First-principles data

When CH₃C(C)C(C)CH₃* → CH₃C(C)C(C)CH₂* + H* on Al/Ru-terminated RuAl(110) is calculated with RPBE//rev-vdW-DF2, the activation barrier from the adsorbed reactant is 1.25 eV.

When an ordered monolayer of the sulfonic acid C4H10O3S (R-SO3H → RSO3* + ½ H2, R = butyl) on bare Ir(111) (5.24 molecules per nm², 1 per cell) is calculated with rev-vdW-DF2, the number of gauche bonds in the tails is 0 per cell, the mean number of bonds to the surface is 3 per molecule and the mean bond length from the molecule's O to the surface's Ir is 2.25 Å.

We ran DFT-r2SCAN on the O-O pair (OSe–OSe) in 2H-tungsten(IV) selenide (2H polytype, at the measured lattice, charge 0, D3h symmetry, local vibrational mode: the 3rd highest of 4, shared by the defect's O and O, 2-fold degenerate) and found that its isotope shift of the harmonic wavenumber (¹⁸O in place of ¹⁶O at both of the defect's O) is -25.6 cm-1.

We ran rev-vdW-DF2 on the band of the rock of CH3 bonded to Al (the lower in wavenumber of 2 such; 2 modes per cell) at the reacting site before the step O-H* + O-AlMe2* → (O)2AlMe* + CH4 (earlier: AlMe3 monomer binds at O-H and loses Me as CH4) on a-InGaZnO₄ (6.9 OH/nm²) (1.2 nm² cell) (remark: not checked against measurements; one small patch, and a learned potential made the glass) and found that its infrared intensity (per cell, field normal to the surface) is 5.1 km/mol.

We ran HSE06 on r2SCAN geometries on an O atom (bonded to 4 In at 2.12 to 2.26 Å) in amorphous In-Ga-Zn-O (In:Ga:Zn = 10:1:1) (defect-free, quenched sample 7) (remark: such values missed their lab check; a learned potential made the glass) and found that its quadrupole coupling C_Q of ¹⁷O is 1.91 MHz.

When the Mg-La pair (MgHf–LaHf) in hafnium dioxide (Pca2₁, #29) (charge 0, spin 1/2, about C1 symmetry, nucleus: O with 2 Hf at 2.03 Å and 1 La at 2.37 Å, 2.54 Å from the atom with the most spin) is calculated with DD-PBE0 on HSE06 geometries (remark: the electron may be partly the host's own), the isotropic ¹⁷O hyperfine coupling a is -12.8 MHz, the axial ¹⁷O hyperfine coupling b (A∥ = a + 2b) is -14.8 MHz and the net spin on the atom (in its Voronoi cell) is 0.086 electrons.

When the H-N pair (Hᵢ–N(O)) in bixbyite yttrium(III) oxide (charge +1, spin 1/2, about C1 symmetry, nucleus: O with 4 Y at 2.30 to 2.34 Å, 2.72 Å from the atom with the most spin) is calculated with r2SCAN on HSE06 geometries (remark: this charge is never the stable one; in a test radical the isotropic part was over 25% off the all-electron value), the isotropic ¹⁷O hyperfine coupling a is -25.9 MHz and the axial ¹⁷O hyperfine coupling b (A∥ = a + 2b) is -21.2 MHz.

We ran r2SCAN+rVV10//rev-vdW-DF2 on SiH₂Cl₂ adsorbed on Si-terminated TaSi₂(101̄2) precovered with 15.7 F per nm² (1.53 nm² cell) (remark: the same calculation in rev-vdW-DF2 missed its lab check on clean surfaces; the surface itself rearranges; the layer rearranges into a lower form than its reference; it may split as it lands; an adsorbed state may be short-lived; the search may have missed a lower arrangement of the layer; may include a further rebuilding of the surface; it binds differently on the clean surface) and found that its change in adsorption energy from the clean surface (positive if weaker) is 0.53 eV.

When the reaction Si4H10(g) → Si2H5* + Si2H5* (dissociative adsorption) at the two atoms of one dimer (bare Si and bare Si) on otherwise H-passivated Si(001)-2×1 surface (2.36 nm² cell) is calculated with transition-state theory on r2SCAN+rVV10 (remark: this method missed its lab check on barriers; a lower path may exist), the log10 of the rate constant of crossing the barrier in s⁻¹ (from the adsorbed state, 800 °C) is 10.7 and the log10 of the rate constant of crossing the barrier in s⁻¹ (from the adsorbed state, 1000 °C) is 11.1.

We ran B2GP-PLYP-D3(BJ)//ωB97X-D3(BJ) on the gas-phase dissociative ionization e⁻ + SiF(NMe2)2 → SiF(NMe2) + NMe2⁺ (rearranged) + 2 e⁻ (remark: not checked against measurements) and found that its thermochemical threshold energy at 0 K is 7.65 eV.

When the TS of the protolysis TaHCl₄(g) + H₂(g) → TaH₂Cl₃(g) + HCl(g) (singlet path) is calculated with ωB97X-D3(BJ), the H-Cl distance (forming bond) is 1.39 Å and the H-Cl Mayer bond order (forming bond) is 0.70.

When an O atom (bonded to 1 In and 2 Ga; to 2 In and 2 Ga without the defect; 3.57 Å from the defect) at an O vacancy holding one H (charge -1; as H on metal; the missing O was bonded to 1 In and 2 Ga; nearest metals In at 1.8 Å, Ga at 1.8 Å, Ga at 2.4 Å, Ga at 3.2 Å and Ga at 3.3 Å) in amorphous In-Ga-Zn-O (In:Ga:Zn = 1:4:1) is calculated with DFT-r2SCAN (remark: not checked against measurements; a learned potential made the glass; metals trap two of the electrons, and in HSE06 such forms are almost never as stable as charge +1; without the cell's charged background, about 0.2 eV higher per unit of positive charge; with the core hole its sign may differ), the initial-state O 1s binding-energy shift (relative to its element's mean in the defect-free film) is 0.05 eV and the initial-state O 1s binding-energy shift (relative to the same atom without the defect) is -0.11 eV.

We ran DFT-HSE06 on Bi on Al's site in α-Al2O3 (R-3c) (net spin 0 μB at charge +2 and 1 μB at charge +1) and found that its transition level above valence band (+2/+1) is 2.53 eV and its transition level below conduction band (+2/+1) is 5.59 eV.

We ran HSE06 on r2SCAN geometries on Si₃Ge (space group P-4m2) in which Ti replaces 2.08% of the Si atoms (7.5×10²⁰ cm⁻³) (ordered alloy, periodic array of neutral dopants, site beside 2 Si and 2 Ge, at the undoped r2SCAN lattice, no spin-orbit coupling) (remark: not checked against measurements) and found that its number of free carriers per dopant in the host's bands is 0.00, its calculated band gap of the undoped host is 0.908 eV and its calculated gap between the doped cell's filled and empty bands (at the sampled k-points) is 1.069 eV.

When interstitial H in amorphous In-Sn-Zn oxide (In:Sn:Zn = 3:1:2) (145-atom sample no. 5) is calculated with DD-PBE0 + transition-state theory with r2SCAN prefactors (remark: a learned potential made the glass; the activation energy is too high, to judge by measurements on In-Ga-Zn oxides), the activation energy of the defect's diffusivity (charge +1, 100 to 400 °C) is 1.10 eV and the log10 of the diffusivity's Arrhenius prefactor in cm²/s (charge +1, 100 to 400 °C) is -2.8.

We ran harmonic transition-state theory on optB88-vdW//rev-vdW-DF2 on PF₂(a) → PF(a) + F(a) on the Pt(111) facet (remark: the same calculation in rev-vdW-DF2 missed its lab check on barriers) and found that its log10 of the forward rate constant in s⁻¹ (200 °C) is 0.8, its log10 of the forward rate constant in s⁻¹ (300 °C) is 2.9, its log10 of the forward rate constant in s⁻¹ (400 °C) is 4.4 and its log10 of the backward rate constant in s⁻¹ (300 °C, per site at unit coverages) is 11.1.

When an O atom (neighbours Zn at 1.91 Å (which has 4 O), Zn at 1.92 Å (4 O), Zn at 2.12 Å (5 O), Zn at 2.14 Å (4 O); 2.78 Å from the defect) at an O vacancy with one H 2.1 Å away (charge 0; as H on metal; the missing O was bonded to 4 Zn; the metals nearest to the vacant site are Zn at 1.9 Å, Zn at 2.0 Å, Zn at 2.1 Å, Zn at 2.4 Å and Zn at 2.7 Å) in amorphous In-Zn-O with In:Zn = 1:5 is calculated with DFT-r2SCAN (remark: not checked against measurements; a learned potential made the glass; it may ionize in a larger cell; this form is never the stable one in HSE06), the isotropic ¹⁷O hyperfine coupling is -64.8 MHz, the principal ¹⁷O hyperfine value (smallest in size) is -55.9 MHz, the principal ¹⁷O hyperfine value (middle in size) is -56.0 MHz and the principal ¹⁷O hyperfine value (largest in size) is -82.6 MHz.

We ran DFT-PBEsol on ruthenium diffusion along the Σ9 (114)[11̄0] symmetric tilt grain boundary in bcc Mo (remark: the same calculation in r2SCAN missed its lab check) and found that its energy of the substitutional Ru above the most stable state of Ru there is 0.00 eV, its energy of the pair of substitutional Ru and a vacancy on Mo sites above the most stable state of Ru there is 1.55 eV and its energy of the Ru interstitial or interstitialcy above the most stable state of Ru there is 0.97 eV.

We ran r2SCAN ΔSCF on r2SCAN+rVV10 geometries on a surface O atom (bonded to H and 2 Ti; 1.3 Å below the adsorbate-free surface's top heavy atom) beside intact adsorbed SiHCl3 on hydroxylated anatase TiO2(001), with 4.7 terminal OH per nm² (coverage 0.78 per nm²) (remark: its lab check passed, but had no case like this; the real surface's full reconstruction is left out) and found that its core-level O 1s binding energy (from the vacuum level of the adsorbate-free surface, calibrated to one measured line) is 536.99 eV, its core-level O 1s binding-energy shift (relative to the substrate's own line) is 1.34 eV, its initial-state part of the O 1s shift (relative to the substrate's own line) is 0.29 eV and its final-state (screening) part of the O 1s shift (relative to the substrate's own line) is 1.05 eV.

We ran DD-PBE0 on HSE06 geometries on substitutional Te on the O site (TeO) in beta-gallia (C2/m, #12) (charge +1, spin 1/2, on the O site with 3 Ga at a mean 1.91 Å, about Cs symmetry, nucleus: Te with 4 Ga at 2.51 to 3.11 Å and 2 O at 2.74 Å, part of the defect and with the most spin) (remark: this charge is never the stable one; the isotropic part lacks core polarization) and found that its isotropic ¹²⁵Te hyperfine coupling a is -548 MHz and its axial ¹²⁵Te hyperfine coupling b (A∥ = a + 2b) is -832 MHz.

We ran PBE0-D3(BJ)//ωB97X-D3(BJ) on the reaction of Al(CH₃)₂Cl with PH₃ to form Al(CH₃)(PH₂)Cl and CH₄ in the gas phase and found that its reaction enthalpy at 298 K is -50.0 kJ/mol.

When Mo adatom on free-standing 1H-WS₂ monolayer with a WS_6 vacancy, one W removed with all six nearest S (at the transition state for passing through) is calculated with r2SCAN+rVV10, the shortest Mo-S distance is 2.89 Å.

When BCl3 adsorbed on bare TiC(100) (coverage 0.82 per nm², intact) is calculated with vdW-DF2, the shortest bond from adsorbate Cl to surface Ti is 2.52 Å.

When the reaction B-N + HBr → B-Br + H-N of one molecule with one B-N bond in amorphous SiBCN (hydrogen content 8 at.%, cell composition Si₂₈B₂₄N₅₄C₈H₁₀) (mean over 3 typical bonds) is calculated with r2SCAN+rVV10 (remark: this method missed its lab check on reaction energies; the glass is a bond-switching model; this glass's gap and easiest reactions may be those of defects; many such bonds gave no path; at some sites the attacked bond doesn't fully break), the reaction energy (from the free gas and the empty glass, negative if favourable) is 0.28 eV.

When a Ge adatom on Fe(100) is calculated with RPBE (remark: the same calculation in r2SCAN+rVV10 missed its lab check on barriers), the hopping diffusion barrier in the easiest direction is 0.906 eV and the barrier for exchange with a surface atom is 0.827 eV.

When polar orthorhombic (Pca21) Hf0.5Zr0.5O2 with Si on 3.12% of the cation sites and Ce on 3.12% of the cation sites (stress-free, one quasi-random Hf15Zr15SiCeO64 cell, single domain, axis 1 the long one and 3 along the polarization as counted from fluorite) is calculated with DFT-HSE06 (remark: not checked against measurements), the piezoelectric constant d33 is -1.1 pm/V, the piezoelectric constant d31 is -4.1 pm/V, the piezoelectric constant d32 is -2.1 pm/V, the piezoelectric constant d15 is -2.8 pm/V, the piezoelectric constant d24 is 7.6 pm/V and the piezoelectric constant d33,f of a clamped film (along c) is -3.00 pm/V.

We ran LAK on r2SCAN geometries on an O atom (bonded to 1 Ga and 2 Zn; 2.79 Å from the defect) at an O vacancy (charge +2; the missing O was bonded to 1 Ga and 3 Zn; nearest metals Zn at 2.3 Å, Zn at 2.4 Å, Zn at 2.5 Å, Ga at 3.1 Å and Zn at 3.4 Å) in amorphous Ga-Zn oxide (Ga:Zn = 1:5) (remark: such values missed their lab check; a learned potential made the glass; includes a lasting rearrangement of the glass) and found that its quadrupole coupling C_Q of ¹⁷O is 5.48 MHz.

We ran HISS on a P-site vacancy with O added, near the interface of Al₂O₃ on InP(001) terminated by In (2.0 Å into the InP from interface 1, the upper cation-terminated (001) face of InP against Al2O3) (remark: one site in one model; a metastable level in HSE06; includes a wider rearrangement of the stack; the same calculation in HSE06 missed its lab check) and found that its transition level above valence band of InP (+1/0) is 1.51 eV and its transition level above valence band of InP (0/-1) is 1.06 eV.

We ran rev-vdW-DF2 on Rh(cyclo[CCHCHCHCH]) adsorbed on Al/Rh-terminated RhAl(110) precovered with 3.0 Cl per nm² (1.01 nm² cell) (remark: this method missed its lab check on clean surfaces; it binds differently on the clean surface) and found that its change in adsorption energy from the clean surface (positive if weaker) is -0.24 eV.

We ran r2SCAN+rVV10 on the reaction Si-C + HCl → Si-Cl + H-C of one molecule with one Si-C bond in Si₄₀C₄₄H₆₀ model of a-SiC:H at 42 at% H (at one 1.95 Å bond picked as typical, with the attacked Si bonded to 1 H and 3 C, and the leaving C to 4 Si at angles of 108°, 109° and 110° to the bond) (remark: this method missed its lab check on reaction energies; the glass is a bond-switching model) and found that its reaction energy (from the free gas and the empty glass, negative if favourable) is -0.24 eV.

We ran rev-vdW-DF2 on the band of the bend of OH bonded to Hf and Si (mixed with the Si-O stretch of OH bonded to Si; bend of OH bonded to Si; the higher in wavenumber of 2 such; 2 modes per cell) at the reacting site before the step Hf-O-H* + AlMe3 → Hf-O-AlMe2* + CH4 (earlier: HfCl4 binds at O-H and loses Cl as HCl, then H2O replaces the grafted group's Cl with OH, releasing HCl (three times)) on hydroxylated α-cristobalite SiO₂(101) (single silanols, 4.9 OH/nm²) (1.6 nm² cell) (remark: such values missed their lab check in r2SCAN+rVV10) and found that its harmonic wavenumber (intensity-weighted mean) is 981 cm-1.

When a Si atom (bonded to 3 H and N, and to 2 Ni of the surface) of intact adsorbed SiH3(NEt2) on bare NiSi (010) substrate (Pnma axes, b < a, c) (coverage 0.89 per nm²) is calculated with r2SCAN on r2SCAN+rVV10 geometries (remark: the thin slab distorts; the surface is metastable, as it has a lower form), the Bader charge of Si (ground state) is 2.21 e, the Bader charge of Si (with the core hole, counting its charge) is 1.13 e and the adsorbate's gain of Bader electrons with the core hole (which overstates the charge transfer) is 1.04.